First-principles data

MnCu4ZnGaSn (space group P4/mmm) by PBEsol => mass density 8.611 g/cm^3, nearest-neighbor distance averaged over all atoms 2.571 Å, unit cell dimension a 4.284 Å, c 5.915 Å, Sn-site bond length averaged over the 12 nearest neighbours 2.779 Å